First-principles data

r2SCAN run on TiVFe4Si2 (space group P4/mmm) finished: maximum on-site magnetic moment = 0.86 μB, saturation magnetisation μ_0M_s = 0.00 T, abs(P(E_F)) = 0.00 %, energy gain of the FM state over the most stable alternative spin configuration = -28 meV per magnetic atom
r2SCAN, of the electrons alone, at long wavelengths run on O13Sc6Ti2 (space group Amm2) finished: Δn = 0.025, refr. index = 2.061
HSE06 run on NbO3Ra (space group Pm-3m) finished: heat of formation = -2.78 eV atom⁻¹
r2SCAN run on Hf4Pd5Sn4 (space group P-43m) finished: density = 10.93 g/cm^3, energy relative to competing phases = 65 meV/atom, E_coh = 5.24 eV atom⁻¹, DOS at the Fermi level = 0.23 per eV per atom
r2SCAN run on half-Heusler PtSnZr finished: atomic volume = 21.6 Å³/atom
r2SCAN run on Cu2O2Zn (space group I4/mmm) finished: r2SCAN electronic dielectric constant = 3.90
r2SCAN run on Mg5Mo4Re2O24 (space group P-1) finished: total (electronic + ionic) dielectric constant = 4.5
HSE06+D3 run on OI-TiO2 (space group Pbca) finished: calculated band gap = 3.90 eV; vs measured: TiO2 (phase not stated): band gap = 3.2 eV (bulk)